Experimentally, CoFe (Pm-3m) has an ordered moment of 2.9 μB (for Fe). Calculations on B2 CoFe with PBE yield a spin polarisation of the electronic states near the Fermi level of -56.62 % and a largest local spin magnetic moment μ$_{spin}$ of 2.780 μ_B.

Calculations on monoclinic AgBi$_2$S$_3$Br in No. 11 with PBEsol yield a cell parameter a of 7.706 angstrom, a b-axis lattice constant of 3.981 angstrom, a lattice constant c of 10.86 angstrom, a D$_{calc}$ of 7.149 g/cm³, a mean nearest-neighbour (NN) spacing of 2.716 angstrom and a β angle of the conventional unit cell of 101.9 °.

As measured, LiBr (Fm-3m) has a band gap of 7.9 eV. With GW (G0W0@PBE), we obtain for rock salt LiBr in No. 225 a theoretical bandgap of 7.37 eV.

With PBE, we obtain for rhombohedral CaHf$_4$O$_8$ in No. 166 a DOS near E$_F$ (about ±0.4 eV) of 0.292 states/eV per atom.